Simulation summary

PBEsol on HSE06 geometries run on monoclinic HfO2 [P21/c], Sc on Hf's site next to Zr on Hf's site, charge 0, spin 1/2, about C1 symmetry, nucleus: O with 3 Hf at 2.04 to 2.18 Å, 2.71 Å from the atom with the most spin (remark: the sign means little, as η is near 1) finished: quadrupole coupling eQVzz/h of ¹⁷O = -1.32 MHz